Computed values

With r²SCAN, we obtain for an O atom (bonded to 2 In and 1 Ga; 3.83 Å from the defect) at an O vacancy (charge +2; the missing O was bonded to 2 In, 1 Ga and 1 Zn; nearest metals Ga at 2.0 Å, Zn at 2.0 Å, In at 2.2 Å, In at 2.7 Å and In at 2.8 Å) in low-density non-crystalline InGaZnO$_{4}$ (mass density 5.53 g/cm³) (remark: such values missed their lab check; a learned potential made the glass) a C_Q(¹⁷O) of 4.44 MHz and an EFG asymmetry parameter η of 0.10.